First-principles data

amorphous Ga-Zn-O with Ga:Zn = 1:5, Zn atom (bonded to 4 O; 3.33 Å from the defect) at an O vacancy (charge +2; the missing O was bonded to 4 Zn; nearest metals Zn at 1.9 Å, Zn at 2.0 Å, Zn at 2.3 Å, Zn at 2.4 Å and Ga at 2.9 Å) / r2SCAN meta-GGA (remark: not checked against measurements; a learned potential made the glass; without the cell's charged background, about 0.2 eV higher per unit of positive charge; with the core hole its sign may differ) / initial-state contribution to the Zn 1s binding energy shift from the average over Zn atoms in the defect-free film -0.58 eV / change in the atom's initial-state Zn 1s binding energy on introducing the defect 0.11 eV